At the r2SCAN level, Tb3Os (Pnma) shows an enthalpy of formation of -0.3 eV atom⁻¹.
According to r2SCAN, Pd6GeAs2 (P-62m, No. 189) has an enthalpy of formation of -0.4 eV atom⁻¹.